Task: estimate the TPSS result for a Mg$_{3}$Zn$_{2}$O$_{5}$(1 0 0) slab (space group C2/m, #12) (17.3 Å slab) (remark: doubtful: it includes the strain energy of another functional's geometry).
Answer: γ$_{surf}$ 2.72 J m⁻²